According to LDA, Al2 Co1 Fe1 (space group I41/amd) (remark: doubtful: the run may have ended in a false, metastable or unconverged electronic or spin state) has a near-Fermi-level density of states (DOS, window half-width ≈ 0.4 eV) of 0.929 states/eV per atom and a largest local spin magnetic moment μ_spin of 0.000 μB.
At the r2SCAN level, the (11-20) surface of Bi2AsSe (space group R-3m) (10.2 Å film) shows a surface formation energy of 0.23 J m-2.
According to HSE06, a (11-20)-oriented surface of Au1 Cu1 F6 (space group R-3) (t_film = 10.6 Å) (remark: doubtful) has a theoretical min. direct gap of 1.008 eV.
According to r2SCAN, neutral Zn(Cd) (site 2 of 4) in ordered Mg0.125Cd0.5Zn0.375O (space group P3m1) (48-atom supercell, referenced to the pure elements) has a formation energy of -1.06 eV.
At the PBEsol+DMFT level, Mo(Fe) (next to 4 Fe and 4 Si) in D03 triiron silicide (16.7% Mo-doped) shows a largest long-lived d-shell local moment in the paramagnetic state of 2.083 μB and a largest instantaneous d-shell magnetic moment of 2.435 μB.
At the LAK level, Al3 C3 Hf4 Nb2 (space group C2/c) shows a near-Fermi-level density of states (DOS, window half-width ≈ 0.4 eV) of 0.322 states/eV per atom.
According to PET-MAD-S 1.6+D3(BJ) (machine-learned potential), Al(Zn) (site 3 of 6) in Se1 Te5 Zn6 (space group Cm) (1 in every 18 substituted) has a substitutional energy of 0.15 eV.
According to HSE06, Pb(As) in tantalum arsenide (space group I41md) (1 in every 18 substituted) has a theoretical energy separation between the highest filled and lowest empty states of 0.000 eV.
According to r²SCAN+D3(BJ), a two-dimensional crystal of ordered In0.75Ga0.25Se (space group Pm) (layer count 2) has an electron effective mass m* of 0.17 m₀.
At the HSE06 level, a (001)-oriented surface of Ge6 Ta1 Zr2 (space group C222) (t_film = 6.9 Å) shows a near-Fermi-level density of states (DOS, window half-width ≈ 0.2 eV) of 0.537 states/eV per atom.
At the r2SCAN level, a (110)-oriented surface of tin ditelluride (space group Pa-3) (t_film = 7.9 Å) (remark: doubtful: it includes the strain energy of another functional's geometry) shows a surface formation energy of 0.17 J m-2.
At the r2SCAN level, a (001)-oriented surface of Ag1 Cl3 Na2 (space group I4/mmm) (t_film = 8.3 Å) shows a theoretical min. direct gap of 4.012 eV.
At the rVV10 level, Al(V) (6-fold site) in ordered MoVS0.5Te3.5 (space group P3m1) (1 in every 6 substituted) shows a near-Fermi-level density of states (DOS, window half-width ≈ 0.4 eV) of 0.562 states/eV per atom, a spin polarisation near the Fermi level of 16.20 %, a net magnetic moment of the simulation cell (spin only) of 5.429 μB and a largest local spin magnetic moment μ_spin of 1.154 μB.
At the SG4 level, the (100) surface of Ba3Sr2Ca (space group Cmmm) (16.6 Å film) shows a WF of 2.41 eV.
According to PBEsol, a (111)-oriented surface of Al2 B1 Rh6 (space group Fm-3m) (t_film = 4.5 Å) has a surface formation energy of 2.32 J m-2.
According to r²SCAN+rVV10+SOC, a sheet of 14H-PbI2 (space group P3m1) (1 layer) has an ionisation energy of 6.46 eV.
According to PET-OMAD-S+D3(BJ) (machine-learned potential), ordered Al0.4Ga0.6P0.4As0.6 (space group Cm) has a bulk modulus B of 76 GPa.
At the vdW-DF2 level, neutral V(Ni) in Ba4 Ni1 (space group Fdd2) (30 atoms per supercell) shows a near-Fermi-level density of states (DOS, window half-width ≈ 0.4 eV) of 1.123 states/eV per atom.
At the HSE12 level, a (110)-oriented surface of Cu1 Rh1 (space group I41/amd) (t_film = 11.7 Å) shows a theoretical bandgap of 0.00 eV.
According to HSE06, a (100)-oriented surface of C1 Ge3 Sn2 (space group Imm2) (t_film = 9.7 Å) has an ionisation energy of 4.64 eV.
At the LDA level, Co1 Nb1 Si2 Ta1 (space group Imm2) shows an average volume per atom of 13.6 Å^3/atom.
At the PBEsol level, Au1 Ni3 Zn2 (space group P4/mmm) shows an average volume per atom of 12.2 Å^3/atom.
According to PBEsol, AgCuSb (space group P4/nmm) has a near-Fermi-level density of states (DOS, window half-width ≈ 0.2 eV) of 0.323 states/eV per atom, a modulus of rigidity (Hill average) of 22.05 GPa, an E_Hill of 61.42 GPa, an elastic stiffness coefficient c11 of 130.6 GPa, an elastic stiffness coefficient c12 of 66.61 GPa and an elastic stiffness coefficient c13 of 77.04 GPa.
According to r2SCAN, Y substituting for La in Rb2AcLaSe4 (space group P2/m) (1 in 4) has a substitutional energy of 0.38 eV.